First-principles data

AlGaPd6Ba2(11-20) surface [#148], 10.0 Å film by DFT (PBEsol) → work function 3.72 eV
TiNbWAl [P4mm], (110) surface, 9.2 Å film by TM (remark: doubtful: it includes the strain energy of another functional's geometry) → surface energy 2.66 J/m²
VMoW2Te8 [#44], neutral vacant W site (Va_{W}), 24-atom cell, from the pure elements by rVV10 → formation energy 1.91 eV
AlCu4WTi2(010) surface [#11], 6.7 Å film by AM05 (remark: doubtful: it includes the strain energy of another functional's geometry) → surface energy 2.34 J/m²
Al2LaBaGe2 [#164] by PET-OMAD-S (machine-learned potential) (remark: without LO-TO splitting) → highest zone-center phonon frequency 334 cm⁻¹
In2Si2O7 [#12], W incorporated on the In sublattice (W_{In}), 1 in 6 by SCAN+rVV10 → net spin moment of the cell 3 μB
Mo5Nb3 [#229], Ti incorporated on the Nb sublattice (Ti_{Nb}), 1 in 12 by DFT (PBEsol) → substitution energy -0.13 eV
2H-NbTe2, two-dimensional crystal, 2 layers by r²SCAN+D3(BJ) → cleavage energy 0.52 J/m²
Cu2AgSrSb2 [#164], Ga incorporated on the Sb sublattice (Ga_{Sb}), 1 in 8 by vdW-DF2 (remark: doubtful: it includes the strain energy of another functional's geometry) → substitution energy 0.26 eV
Co3Ga2Al [P4/mmm] by PET-OMat-S (machine-learned potential) (remark: without LO-TO splitting) → highest zone-center phonon frequency 348 cm⁻¹
Ag2Au4Ca(101) surface [#139], 4.3 Å film by HSE06 hybrid DFT → computed band gap 0.00 eV
AuMoZr2(110) surface [#123], 4.8 Å film by DFT (PBEsol) → surface energy 1.80 J/m²
MoP2 [Cmc21] by WC → density of states within about 0.4 eV of the Fermi level 0.184 states/eV per atom
NiRuWSi3 [#160] by DFT (PBEsol) → volume 14.6 Å³ per atom
Ga3InAs2Sb2 [#25] by DFT (PBEsol) → density of states within about 0.4 eV of the Fermi level 0.047 states/eV per atom
Rh5NbMg4 [#123] by HSE12 → computed band gap 0.00 eV
lakargiite (ZrCaO3), Er incorporated on the Ca sublattice (Er_{Ca}), 1 in 8 by DFT (PBEsol) → substitution energy 0.09 eV
SrMn2F6 [C2/m], Cr substituting for Mn, 1 in 8 by DD-RSH-CAM (remark: not the ground state) → computed widest gap near the Fermi level 7.663 eV, computed gap between filled and empty levels 7.663 eV, net spin moment of the cell 39 μB, largest spin moment on one atom 4.516 μB
Yb3LuO4Cl4 [Pm] by HSE06+D3(BJ) (remark: 4f levels left out) → computed band gap 6.04 eV
NiCo, slab cut parallel to the (001) plane, about 8 Å thick ({10-11} on the underlying hexagonal axes), with Ir for the outermost Co by DFT (PBEsol) → net magnetic moment 0.84 μB per atom
GaPd5Y [#123], Cd incorporated on the Ga sublattice (Cd_{Ga}), 1 in 4 by MS-B86bl → density of states within about 0.4 eV of the Fermi level 0.557 states/eV per atom
NiSe2, Br incorporated on the Se sublattice (Br_{Se}) in a sheet, 3.12% Br by r2SCAN meta-GGA → electron affinity 5.15 eV
W7V2(10-10) surface [#164], 11.4 Å film by r2SCAN meta-GGA → surface energy 3.68 J/m²
Zn2PtY3 [#164] by DFT (PBEsol) → elastic constant C33 144.1 GPa, elastic constant C44 35.12 GPa, Poisson's ratio (Hill average) 0.304, longitudinal speed of sound in a polycrystal 4.198 km/s, transverse speed of sound in a polycrystal 2.229 km/s, elastic Debye temperature 267.7 K